Calculated properties

LAK on r²SCAN geometries run on non-crystalline InGaZnO4 formed by cooling at 3 kelvin per picosecond, Zn atom (bonded to 4 O; 3.51 Å from the defect) at interstitial H (charge +1; as a hydroxyl; nearest metals Zn at 2.4 Å, Zn at 2.5 Å, In at 2.6 Å, In at 2.8 Å and Ga at 3.3 Å) (remark: such values missed their lab check; a learned potential made the glass) finished: zinc-67 quadrupolar coupling C_Q = -18.3 MHz